melt-quenched amorphous InGaZnO4 (quench rate 270 K/ps), O atom (bonded to 2 In and 1 Ga; 3.28 Å from the defect) at an O vacancy (charge +2; the missing O was bonded to 1 In, 1 Ga and 1 Zn; nearest metals In at 1.9 Å, Zn at 2.0 Å, Ga at 2.5 Å, Ga at 3.1 Å and Ga at 3.3 Å) | r2SCAN (remark: such values missed their lab check; a learned potential made the glass) | ¹⁷O quadrupole coupling constant (C_Q): -4.67 MHz | electric field gradient asymmetry parameter: 0.88
gaseous GeH2F2, name: difluorogermane | binary-encounter-Bethe (BEB) theory on Hartree-Fock orbitals with an ωB97M-V threshold (remark: not checked against measurements) | σ_ion (total, electron impact, 200 eV): 4.53 Å² | σ_ion (total, electron impact, 500 eV): 2.88 Å² | σ_ion (total, electron impact, 1000 eV): 1.81 Å²
amorphous SiO2 with an areal fluorine density of 4.1 atoms/nm², etch step (*O)2SiF2 + CF4(g) → (*O)SiF3 + *OCF3 (CF4 breaking the Si-O back bond), at the Si that starts bonded to F at 1.56, F at 1.58, O at 1.60 and O at 1.61 Å, whose 1.61 Å bond breaks, 1.45 nm² cell | RPBE//r²SCAN+rVV10 (remark: r2SCAN+rVV10 missed its lab check on barriers; one patch of a glass that a learned potential made; one site of one small amorphous model; the surface is metastable, as it has a lower form) | activation energy Ea with respect to the adsorbed reactant state: 3.24 eV | barrier height relative to the separated reactants: 3.51 eV | Ea (reverse): 3.01 eV | overall energy barrier (largest rise from any state to a later one): 3.51 eV
tin-doped Hf0.5Zr0.5O2 in the polar Pca2_1 phase, Sn on 12.5% of cation sites, stress-free, one quasi-random Hf14Zr14Sn4O64 cell | PBEsol (remark: not checked against measurements) | lattice parameter a: 5.257 Å | b: 5.031 Å | lattice constant c: 5.064 Å
the gas-phase reaction GeCl3(acac) → GeCl3 + acac, acac: acetylacetonato | ωB97M(2)//PBE0-D3(BJ) (remark: not checked against measurements) | bond dissociation energy at 298 K (as an enthalpy): 301.3 kJ mol⁻¹
MoF6 adsorbed on hydroxylated monoclinic HfO2(-111), with 2.3 terminal OH and 2.3 bridging OH per nm², coverage 0.76 per nm², intact | r²SCAN+rVV10 (remark: partly dissociated, with a bond stretched by over 18%) | net atoms-in-molecules (Bader) charge on the adsorbate: -0.65 e | vacuum level shift ΔE_vac due to adsorption: 0.50 eV
initially bare β-Si3N4(10-10), after replacing 6.0 N per nm² by 3 F each, reaction N(surface) + 3/2 F2(g) → 3 F(surface) + 1/2 N2(g), 1.32 nm² cell | HSE06//r²SCAN+rVV10 (remark: not checked against measurements; a rebuilt layer, which a real surface needn't reach) | average reaction energy from zero to this coverage: -12.55 eV
the intermediate in the aqueous oxidation of the Si-Si bond of SiH2(OH)-SiF3 (a cluster model of silicon) by H2O2, 3 further explicit waters, etchant at 1 mol/L, multistep oxidation; at this point: with the bond whole | ωB97M-V/SMD//B3LYP-D4 | Wiberg index of the scissile Si–Si bond to the leaving group: 0.86 | IAO net charge q(Si) of the central atom: 0.73 e | IAO-derived partial atomic charge on the Si being displaced: 1.62 e